Calculated properties

Crystal  Case  Theory  Remark  log10 of the net rate per site in s⁻¹ at 150 °C, ignoring competing reactions  log10 of the net rate per site in s⁻¹ at 250 °C, ignoring competing reactions  log10 of the net rate per site in s⁻¹ at 350 °C, ignoring competing reactions  log10 of the net rate per site in s⁻¹ at 450 °C, ignoring competing reactions
methylated amorphous SiO2 (a model of SiOCH), with 2.8 Si-CH3 and 1.4 OH per nm²  reaction OH* + nPrCOOH → C4H7O2* + H2O (nPrCOOH = butanoic acid), 1.45 nm² cell, gas at 10 Pa  transition-state theory on rev-vdW-DF2//r2SCAN+rVV10  this method missed its lab check on sticking probabilities; one patch of a glass that a learned potential made; the slab may have a lower form  -0.7  -0.9  -1.0  -1.1